First-principles data

Within hybrid DFT (HSE06), Cu2AgCo9 (P-1) (-1% biaxial strain in the (001) plane) is found to have a magnetic moment per atom of 1.50 μ_B/atom. Within DFT (r2SCAN), ordered MoBr3.5Cl0.5 (Cm) is found to have a magnetic moment per atom of 0.20 μ_B/atom. Within HSE06+D3(BJ), Sn2VHfS8 (P3m1) (spins ferromagnetic) is found to have a magnetic moment per atom of 0.08 μ_B/atom. Within TM, W2V2STe7 (P3m1) (-2% biaxial strain in the (0001) plane) is found to have a magnetic moment per atom of 0.15 μ_B/atom. Fe4CaSb12 (Im-3) was studied in WC, where its magnetic moment per atom equals 0.12 μ_B/atom. Within DFT-PBEsol, BiMnO (R-3m) is found to have a magnetic moment per atom of 1.29 μ_B/atom. Within SCAN+rVV10, Cu5MnAs (P4/mmm) is found to have a magnetic moment per atom of 0.64 μ_B/atom. Within DFT-PBEsol, Pd3CoTi2Ge3 (Amm2) is found to have a magnetic moment per atom of 0.23 μ_B/atom.